Computed values

crystal	symmetry	case	method	remark	result
InGaZnO4	P2/m	vacancy of O next to a vacancy of O, Ga and Zn ordered in rows, charge +1, spin 1/2, on the O site with 3 In and 1 Zn at a mean 2.12 Å and the O site with 3 In and 1 Zn at a mean 2.12 Å, about C2h symmetry, nucleus: Ga with 5 O at 1.88 to 2.15 Å, 3.62 Å from the atom with the most spin, mean of 4 alike	HSE06 hybrid DFT	this charge is never the stable one	⁶⁹Ga quadrupole coupling constant 8.45 MHz; EFG asymmetry parameter η 0.50; Voronoi spin population of the atom 0.001 electrons; site-projected net spin of s character (PAW sphere) 0.001 electrons
beta-Ga2O3	C2/m	F on O's site next to Li on Ga's site, charge +1, spin 1, on the Ga site with 4 O at a mean 1.84 Å and the O site with 3 Ga at a mean 1.91 Å, about Cs symmetry, nucleus: Ga with 4 O at 1.83 to 1.86 Å, 3.31 Å from the atom with the most spin, mean of 2 alike	r²SCAN on HSE06 geometries	-	⁶⁹Ga quadrupole coupling constant 17.1 MHz; Voronoi spin population of the atom -0.002 electrons
wurtzite AlN	P63mc	Ga on Al's site next to Y on Al's site, charge +1, spin 1/2, about C1 symmetry, nucleus: Ga with 4 N at 1.90 to 1.97 Å, part of the defect, 1.97 Å from the atom with the most spin	DD-PBE0 on HSE06 geometries	-	⁶⁹Ga quadrupole coupling constant 27.0 MHz; Voronoi spin population of the atom -0.007 electrons
wurtzite GaN	P63mc, no. 186	Ca incorporated on the Ga sublattice next to In incorporated on the Ga sublattice, charge +1, spin 1, about Cs symmetry, nucleus: Ga with 4 N at 1.91 to 1.99 Å, 1.99 Å from the atom with the most spin, mean of 2 alike	r²SCAN on HSE06 geometries	-	⁶⁹Ga quadrupole coupling constant 20.6 MHz; Voronoi spin population of the atom -0.005 electrons
α-Al2O3	R-3c	Ga on Al's site next to Mg on Al's site, charge +1, spin 1, about C1 symmetry, nucleus: Ga with 6 O at 1.90 to 2.06 Å, part of the defect, 4.86 Å from the atom with the most spin	r²SCAN on HSE06 geometries	-	⁶⁹Ga quadrupole coupling constant 9.37 MHz; Voronoi spin population of the atom 0.001 electrons
monoclinic ZrO2	-	Ga incorporated on the Zr sublattice next to a vacancy on the O sublattice, charge +2, spin 1/2, on the O site with 3 Zr at a mean 2.09 Å, about C1 symmetry, nucleus: Ga with 5 O at 1.92 to 2.03 Å, part of the defect, 1.97 Å from the atom with the most spin	DD-PBE0 on HSE06 geometries	the sign means little, as η is near 1	⁶⁹Ga quadrupole coupling constant -16.2 MHz
argutite (GeO2)	-	Ga incorporated on the Ge sublattice next to Si incorporated on the Ge sublattice, charge 0, spin 1/2, about Cs symmetry, nucleus: Ga with 6 O at 1.89 to 2.08 Å, part of the defect, 2.08 Å from the atom with the most spin	PBEsol on HSE06 geometries	-	⁶⁹Ga quadrupole coupling constant 11.9 MHz; Voronoi spin population of the atom -0.004 electrons